{"compound": "α-cristobalite SiO2(101) with 4.9 single silanols per nm²", "system": "C atom (in C5H5Mg; bonded to H, 2 C and Mg; one of 5 alike) of the adsorbed product of the step O-H* + MgCp2 → O-Mg(C5H5)* + CpH, coverage 0.61 per nm²", "method": "r2SCAN ΔSCF on r2SCAN+rVV10 geometries", "remark": "not checked against measurements; the product may have lower forms", "C 1s binding energy shift relative to C bonded to H, 2 C and Mg in gas-phase MgCp2 [eV]": -0.39, "initial-state part of the C 1s shift (relative to C bonded to H, 2 C and Mg in gaseous MgCp2) [eV]": 0.07, "final-state (screening) part of the C 1s shift (relative to C bonded to H, 2 C and Mg in gaseous MgCp2) [eV]": -0.46}